Q: What does r2SCAN+U give for Sr2FeTeO6 (space group P-1, #2)?
A: The sizes of spin moments (with spin-orbit coupling, Fe) is 3.40 μB.